DFT results

Q: What does transition-state theory on ωB97M-V//r2SCAN+rVV10 give for the reaction O-H* + Hf(MeCp)2Me(OMe) → O-Hf(MeCp)2(OMe)* + CH4 (Hf(MeCp)2Me(OMe) = methoxo(methyl)bis(methylcyclopentadienyl)hafnium) on β-Si3N4(0001) with surface group densities of 6.0 nm⁻² (OH) and 6.0 nm⁻² (NH) (1.50 nm² supercell, gas pressure 10 Pa) (remark: not checked against measurements; the slab has a lower form; with estimated vibrations)?
A: The Arrhenius activation energy of desorption of the gaseous product (250 °C) is 0.15 eV and the log10 of the rate constant of desorption of the gaseous product in s⁻¹ (250 °C) is 11.1.

Task: estimate the transition-state theory on ωB97M-V//r2SCAN+rVV10 result for the reaction O-H* + Hf(MeCp)2Me(OMe) → O-Hf(MeCp)2Me* + MeOH (Hf(MeCp)2Me(OMe) = methoxo(methyl)bis(methylcyclopentadienyl)hafnium) at a full inhibitor layer of (dimethylamino)trimethylsilane (bound by SiMe3(NMe2) + H* → SiC3H9* + C2H7N; 2.8 per nm²), less one molecule per cell, on amorphous SiO2 with 4.1 OH per nm² (1.45 nm² cell, gas at 10 Pa) (remark: not checked against measurements; one patch of a glass that a learned potential made; the separated products may be too high; the slab has a lower form; with estimated vibrations).
Answer: Arrhenius activation energy of desorption of the gaseous product (250 °C) 0.62 eV and log10 of the rate constant of desorption of the gaseous product in s⁻¹ (250 °C) 10.7

Q: What does transition-state theory on HSE06-D3(BJ)//r2SCAN+rVV10 give for the reaction O-H* + AlMe3 → O-AlMe2* + CH4 (AlMe3 = trimethylaluminium) on amorphous HfO2 with 6.7 OH/nm² (1.19 nm² supercell, gas pressure 10 Pa) (remark: not checked against measurements; one patch of a glass that a learned potential made)?
A: The Arrhenius activation energy of desorption of the gaseous product (250 °C) is 0.16 eV and the log10 of the rate constant of desorption of the gaseous product in s⁻¹ (250 °C) is 11.2.

Q: What does transition-state theory on r2SCAN+rVV10 give for the reaction O-H* + MoOCl4 → O-MoOCl3* + HCl on amorphous Ta2O5 with 4.7 OH/nm² (1.27 nm² supercell, gas pressure 10 Pa) (remark: not checked against measurements; one patch of a glass that a learned potential made; other bonds change too; the slab has a lower form)?
A: The Arrhenius activation energy of desorption of the gaseous product (250 °C) is 0.44 eV, the log10 of the prefactor of desorption of the gaseous product in s⁻¹ (250 °C) is 15.0 and the log10 of the rate constant of desorption of the gaseous product in s⁻¹ (250 °C) is 10.8.

Q: What does transition-state theory on r2SCAN+rVV10 give for the reaction O-H* + MoO2Cl2 → O-MoO2Cl* + HCl at a full inhibitor layer of aniline (bound by aniline + OH* → C6H6N* + H2O; 2.7 per nm²), less one molecule per cell, on model native oxide of Mo: a-MoO3, 4.1 OH nm⁻² (1.46 nm² supercell, gas pressure 10 Pa) (remark: not checked against measurements; a structure isn't fully relaxed; one patch of a glass that a learned potential made; with estimated vibrations)?
A: The Arrhenius activation energy of desorption of the gaseous product (400 °C) is 0.40 eV, the log10 of the prefactor of desorption of the gaseous product in s⁻¹ (400 °C) is 16.0 and the log10 of the rate constant of desorption of the gaseous product in s⁻¹ (400 °C) is 13.0.

Q: What does transition-state theory on rev-vdW-DF2//r2SCAN+rVV10 give for the reaction OH* + aniline → NHPh* + H2O on amorphous TiO2 with 4.1 OH/nm² (1.46 nm² supercell, gas pressure 10 Pa) (remark: not checked against measurements; one patch of a glass that a learned potential made)?
A: The Arrhenius activation energy of desorption of the gaseous product (250 °C) is 0.59 eV and the log10 of the rate constant of desorption of the gaseous product in s⁻¹ (250 °C) is 9.9.

Task: estimate the transition-state theory on rev-vdW-DF2//r2SCAN+rVV10 result for the reaction C4H7O2* + H* → nPrCOOH at a full inhibitor layer of butanoic acid (bound by nPrCOOH + OH* → C4H7O2* + H2O; 4.5 per nm²) on amorphous Al2O3 with 7.2 OH/nm² (lateral cell area: 1.11 nm²) (remark: r2SCAN+rVV10 missed its lab check on layers' densities and losses; one patch of a glass that a learned potential made; other bonds change too; the slab has a lower form).
Answer: Arrhenius activation energy of desorption of the gaseous product (250 °C) 1.29 eV and log10 of the rate constant of desorption of the gaseous product in s⁻¹ (250 °C) 6.5